{"formula": "dangling bond on a Si atom back-bonded to three Si atoms, with S added, near the interface between HfO₂ and Si(001)", "case": "0.6 Å into the Si from interface 1, the upper (001) face of Si against HfO2", "xc": "HSE", "remark": "one site in one model; the passivant also bonds to other atoms", "M_tot (spin) for charge state +1 [Bohr magnetons]": 0.00, "nearest-neighbor distance of the S atom, to Si, charge state +1 [Å]": 2.139, "atomic charge of S in the intrinsic atomic orbital basis, charge state +1 [e]": -0.37}
{"formula": "interstitial H near the interface of HfSiO4 on Si(001)", "case": "3.7 Å into the Si from interface 1, the upper (001) face of Si against HfSiO4, bonded to 2 Si at charge +1, bonded to 1 Si at charge -1", "xc": "HSE", "remark": "one site in one model; its depth differs with its charge", "M_tot (spin) for charge state -1 [Bohr magnetons]": 0.00, "nearest-neighbor distance of the H atom, to Si, charge state -1 [Å]": 1.632, "atomic charge of H in the intrinsic atomic orbital basis, charge state -1 [e]": -0.23}